Simulation summary

- orthorhombic Rh2MnLa2 (Immm, #71): r2SCAN mean Bader charge (La) 1.29 e, mean Bader charge (Mn) 0.21 e, mean Bader charge (Rh) -1.40 e